DFT results

1. Zr3O (P6322): PBE theoretical band gap 0.0 eV
2. CrSiMo2N4 (P-3m1), SL with (m, n) = (2, 2): PW91 theoretical band gap 0.0 eV